Simulation summary

## Sr6Mg2As2Te5 (R-3m)
r²SCAN+rVV10 results
magnetic moment: 0.00 μB per atom

## Ba2GaTaO6 (barium gallium tantalum oxide) (P-3m1), (10-12) slab
DFT-r2SCAN results
γ_surf: 1.10 J/m^2

## Zr2Se3 (zirconium selenide) (Fddd)
r²SCAN+rVV10 results
volumetric mass density: 6.09 g/cm^3
cohesive energy: 5.60 eV/atom
density of states at the Fermi level: 0.489 per eV per atom

## CdZnGe2P4 (I-4)
DFT-HSE06 results
calculated band-gap energy: 1.85 eV

## intermetallic PtCuAl4 (P4/mmm), H interstitial (H_{i})
DFT-r2SCAN results
H binding energy (one added atom): -0.51 eV
partial atomic volume of a single added H atom: 1.9 Å³
change in the cell's net magnetic moment due to a single hydrogen interstitial: 0.00 μ_B

## WOsSi (tungsten osmium silicide) (F-43m)
DFT-r2SCAN results
volumetric mass density: 13.42 g/cm^3
cohesive energy: 7.10 eV/atom
density of states at the Fermi level: 0.069 per eV per atom

## Ho5Pt4 (Pnma), (001) surface
DFT-r2SCAN results
γ_surf: 1.27 J/m^2

## MnWO4 (P2/c)
r²SCAN+U results
elastic shear modulus: 55 GPa
Young's modulus of elasticity: 145 GPa

## LiZnGe3N5 (P21)
DFT-r2SCAN results
volumetric mass density: 5.36 g/cm^3
E_hull (compound itself excluded from the hull): 41 meV/atom
cohesive energy: 4.23 eV/atom

## Na3Ga3Te2O12 (Ia-3d)
DFT-PBEsol results
volumetric mass density: 5.05 g/cm^3

## HgTiO3 (mercury titanium oxide) (R-3)
r²SCAN+U+rVV10 results
bulk modulus B0: 157 GPa

## intermetallic Ag17Bi (C2/m)
DFT-r2SCAN results
remark: with spin-orbit coupling
E_hull (compound itself excluded from the hull): 32 meV/atom

## Ba6Sc2Ti4O17 (barium scandium titanium oxide) (P63/mmc), (0001) slab
DFT-r2SCAN results
ionization energy: 5.49 eV

## NbCu3Po4 (P-43m)
DD-r²SCANH with spin-orbit coupling results
calculated band-gap energy: 1.03 eV

## BiHfS3Cl (Pnma)
r²SCAN+rVV10 results
calculated band-gap energy: 1.81 eV

## Zr5Pb2B8 (zirconium lead boride) (R-3m)
DFT-r2SCAN results
volumetric mass density: 7.87 g/cm^3
E_hull (compound itself excluded from the hull): 50 meV/atom
cohesive energy: 6.42 eV/atom
density of states at the Fermi level: 0.28 per eV per atom